Within DFT-r2SCAN, ordered SrMg₀.₅Cd₁.₅SbBi [Cm, #8] is found to have a ρ of 6.309 g/cm^3, an average nearest-neighbour interatomic distance of 3.012 Å, an a of 17.92 Å, a b lattice parameter of 4.791 Å, a cell parameter along the c axis of 8.288 Å and an angle between the a and c axes of the conventional cell of 117.5 °.

ordered HgSe₀.₇₅S₀.₂₅ [Pm, #6] was studied in r²SCAN+D3(BJ), where its ρ equals 8.302 g/cm^3, its average nearest-neighbour interatomic distance equals 2.456 Å, its a equals 4.413 Å, its b lattice parameter equals 6.552 Å, its cell parameter along the c axis equals 7.412 Å and its angle between the a and c axes of the conventional cell equals 90.03 °.

V₂W₂BC₃ [Cm, #8] was studied in DFT-r2SCAN, where its ρ equals 11.22 g/cm^3, its average nearest-neighbour interatomic distance equals 2.002 Å, its a equals 6.083 Å, its b lattice parameter equals 6.413 Å, its cell parameter along the c axis equals 4.213 Å and its angle between the a and c axes of the conventional cell equals 111.6 °.

MgBeC2N4 [C222] was studied in DFT-PBEsol, where its ρ equals 2.035 g/cm^3, its average nearest-neighbour interatomic distance equals 1.398 Å, its mean bond length at the Be site for 4-fold coordination equals 1.732 Å and its mean bond length at the Mg site for 4-fold coordination equals 2.070 Å.